Zn at the (11-24)[1-100] symmetric tilt grain boundary in hcp Ru, most stable site, one solute atom per 0.65 nm² / r2SCAN / nearest Ru neighbour distance from the Zn solute: 2.74 angstrom / atoms-in-molecules (AIM) charge of the Zn solute atom: 0.30 e / atomic volume of the Zn solute (Voronoi): 15.9 Å3